Calculated properties

Formula, System, Method, Remark, net growth per cycle of iridium at a deposition temperature of 400 °C [atoms/nm²]
"thermal ALD recipe for Ir on Ir(100) (Ir(acac)3 dose, purge, N2H4 dose, purge)", "doses: 10 Pa for 2 s then 100 Pa for 10 s, with 5 s purges, acac: acetylacetonate", a mean-field microkinetic model on optB88-vdW//rev-vdW-DF2 (worse than guessing on published processes), "this model missed its lab check; the model has no sink for the precursor's carbon, so any that stays limits growth; saturation is unsure, as dense layers rebuild the surface; self-limited growth", 0.61